| Crystal | Case | Theory | Remark | Initial-state Bader charge of C (no core hole) [e] | Bader charge on C in the core-hole state, including the charge of the hole [e] | Change in adsorbate Bader electron population from the ground state to the core-hole state (overestimates electron transfer) |
|---|---|---|---|---|---|---|
| amorphous SiO2 with 4.1 OH per nm² | C atom (in a molecule with no bond to the surface; bonded to N and 2 C; C-N 1.37 Å, C-C 1.40 to 1.41 Å) of intact adsorbed benzotriazole, coverage 0.69 per nm² | r2SCAN on r2SCAN+rVV10 geometries | one small patch, and a learned potential made the glass; the surface is metastable, as it has a lower form | 0.34 | -0.83 | 0.10 |